Computed values

formula	system	functional	remark	result
SiF₃–NHBH₂ + H2O (aqueous Si–N cleavage assisted by H₃PO₄, SiBN cluster model)	3 additional explicit H₂O, etchant at 1 mol L⁻¹, associative reaction path	r2SCAN-D4/SMD//B3LYP-D4	this method missed its lab check; no saddle was found, so a constrained structure stands in for it	ΔG_TS1 relative to the sum of the isolated reactants (Si–O bond making, T = 25 °C) 42.6 kJ mol⁻¹
oxidative attack of CH3C(O)OOH on the Si–H bond of the SiGe model cluster SiH(GeH₃)(OH)-H in aqueous solution	1 M etchant, +3 explicit H2O, multi-step oxidation	ωB97M-V/C-PCM//B3LYP-D4	this method missed its lab check; in ωB97M-V/SMD it lies below a neighboring minimum, so is no barrier from that side	ΔG‡(TS1) relative to separated reactants (Si–O formation + 2 H transfers, 25 °C) 75.7 kJ mol⁻¹; TS2 free energy vs. free reactants (2 H transfers, 25 °C) 73.9 kJ mol⁻¹
the aqueous cleavage of the Si-H bond of Si(SiH3)3-H (a cluster model of silicon) by F⁻	no further explicit waters, etchant at 1 mol/L, associative path	PBE0-D3(BJ)/SMD//B3LYP-D4	this method missed its lab check; the vibrations don't confirm a saddle; with so few waters the separated reactants lie too high, so the etchant seems too reactive	ΔG_TS1 relative to the sum of the isolated reactants (Si–F bond making, T = 25 °C) 14.0 kJ mol⁻¹
the aqueous cleavage of the Hf-O bond of HfF3-OHf(OH)3 (a cluster model of HfO2) by HF with H3O⁺	3 further explicit waters, etchant at 1 mol/L, its parts already together, a path on which the metal first binds the new group	ωB97M-V/C-PCM//B3LYP-D4	this method missed its lab check; includes the metal's uptake of water; the metal may hold too few waters; forms with a further bridge, which can be much lower, were left out	ΔG_TS1 relative to the sum of the isolated reactants (Hf–F bond making, T = 25 °C) -161.7 kJ mol⁻¹; intermediate free energy referenced to the free reactants (bond not yet broken, entering group other than water bonded to the metal, 25 °C) -239.7 kJ mol⁻¹; Gibbs free energy of TS2 (Hf–O bond cleavage) relative to the separated reactants at 25 °C -206.9 kJ mol⁻¹; product-complex free energy at 25 °C, referenced to the free reactants -243.2 kJ mol⁻¹